Computed values

With DFT-r2SCAN, we obtain for the (0 0 1) facet of LiCd2InS4 (#121) a surface energy of 0.7 J/m2.

Calculations on the (10-10) facet of NaCa3RuO6 (#167) with DFT-r2SCAN yield a surface energy of 1.3 J/m2.

With r2SCAN+rVV10, we obtain for the (2 0 -1) facet of YGa7Se20 (#8) a surface energy of 0.2 J/m2.

With DFT-r2SCAN, we obtain for the (21-30) facet of LaIr (#194) a surface energy of 1.1 J/m2.